Compound	Functional	Interface energy [J/m²]
Nb3Ga2/O-terminated diamond(110) stack	r2SCAN	-0.70